DFT results

According to r2SCAN on HSE06 geometries, the Ga-B pair (Ga<sub>As</sub>–B<sub>Ga</sub>) in zinc-blende GaAs (q = -1, S = 1/2, approximate Cs symmetry) has an integrated spin density summed over all As sites of 0.41 electrons, an integrated spin density summed over all B sites of 0.00 electrons and an integrated spin density summed over all Ga sites of 0.60 electrons.